Calculated properties

When a Li-for-Zn substitution next to a F-for-O substitution in IGZO (space group P2/m) (Ga and Zn ordered in rows, charge +2, spin 1, on the O site with 3 In and 1 Zn at a mean 2.12 Å, about C1 symmetry, nucleus: Ga with 5 O at 1.85 to 2.09 Å, 1.97 Å from the atom with the most spin, mean of 2 alike) is calculated with PBEsol on HSE06 geometries, the quadrupole coupling eQVzz/h of ⁶⁹Ga is 14.8 MHz and the net spin on the atom (in its Voronoi cell) is -0.006 electrons. When a 6-atom Au cluster on Si(111), with one CH3 on each top Si atom (lowest form found, unreacted with the surface) is calculated with HSE06+D3(BJ)//r²SCAN+rVV10 (remark: the same calculation in r2SCAN+rVV10 missed its lab check; may include a change of the surface itself), the binding energy per atom against isolated adatoms (positive if bound) is 1.74 eV.